crystal & theory & Stark contribution to the band-gap shift [meV] \\
\hline
H|Ge1Si1|H at +2.5% strain with 15×10¹² electrons per cm² & LDA (rigid bands) & 5 \\